1. Sr2VN3 (space group C2/c): r2SCAN density ρ 4.63 g/cm3, energy above the lowest-energy combination of other phases -206 meV/atom, energy of cohesion 5.13 eV/atom
2. fluorite-type PdH2: r2SCAN density ρ 8.25 g/cm3, energy of cohesion 2.87 eV/atom, density of states at the Fermi level 0.031 per eV per atom